| compound | symmetry | system | theory | result | experimental value |
|---|---|---|---|---|---|
| monoclinic Au4Ag3Sn2 (001) | #12 | film 17.1 angstroms in thickness | PBEsol | DOS within ~0.2 eV of EF 0.318 states/eV per atom | - |
| tetragonal Co8Ga (001) | #139 | film 3.5 angstroms in thickness | r²SCAN | DOS within ~0.2 eV of EF 0.606 states/eV per atom; spin polarization ratio near the Fermi energy -48.63 %; highest spin moment of any atom 1.974 μ_B | - |
| hexagonal RuCo2Ni (11-20) | #187 | film 6.4 angstroms in thickness | r²SCAN | DOS within ~0.2 eV of EF 0.975 states/eV per atom; spin polarization ratio near the Fermi energy -34.80 %; highest spin moment of any atom 2.164 μ_B | - |
| tetragonal HfTa4C5 | #87 | - | PBEsol | DOS within ~0.2 eV of EF 0.287 states/eV per atom; polycrystalline shear modulus in the Voigt-Reuss-Hill approximation 230.7 GPa; Hill-averaged Young's modulus 560.0 GPa; elastic tensor component C11 699.7 GPa; elastic tensor component C12 168.3 GPa; elastic tensor component C13 112.2 GPa | HfTa4C5 (Fm-3m): Young's modulus = 459 GPa (ceramic, hot-pressed, 6.6% porosity) |
| tetragonal CaPt2GeSi (100) | #129 | film 6.4 angstroms in thickness | vdW-DF3-opt2 | DOS within ~0.2 eV of EF 0.575 states/eV per atom | - |
| cubic ScRu2Bi | #225 | - | PBEsol | DOS within ~0.2 eV of EF 0.163 states/eV per atom; polycrystalline shear modulus in the Voigt-Reuss-Hill approximation 92.46 GPa; Hill-averaged Young's modulus 236.3 GPa; elastic tensor component C11 304.9 GPa; elastic tensor component C12 113.7 GPa; elastic tensor component C44 90.43 GPa | - |
| tetragonal Rh4PtGa5 (110) | #123 | film 6.2 angstroms in thickness | HSE06 | DOS within ~0.2 eV of EF 0.361 states/eV per atom | - |
| cubic Nb3V | #225 | - | HLE17 | DOS within ~0.2 eV of EF 1.784 states/eV per atom; Fermi velocity averaged over the Fermi surface 3.862 10⁵ m/s | - |
| orthorhombic Ti2TaAl3 (010) | #65 | film 11.9 angstroms in thickness | HSE06 | DOS within ~0.2 eV of EF 0.500 states/eV per atom | - |
| trigonal Ba2Ag6In (10-10) | #164 | film 10.9 angstroms in thickness | BLYP | DOS within ~0.2 eV of EF 0.398 states/eV per atom | - |
| HfPtNiIn | F-43m | - | PBEsol | DOS within ~0.2 eV of EF 0.633 states/eV per atom; Fermi velocity averaged over the Fermi surface 4.483 10⁵ m/s; polycrystalline shear modulus in the Voigt-Reuss-Hill approximation 39.44 GPa; Hill-averaged Young's modulus 110.1 GPa; elastic tensor component C11 195.4 GPa; elastic tensor component C12 166.4 GPa | - |
| hexagonal TiNb2C (10-10) | #194 | film 8.0 angstroms in thickness | r²SCAN+SOC | DOS within ~0.2 eV of EF 1.122 states/eV per atom | - |